Computed values

compound  symmetry  method  largest spin moment on one atom [μB]
Li3AgV2F12  P1, no. 1  r2SCAN  0.980
MoCo2As12  C2/c, no. 15  PBE  0.000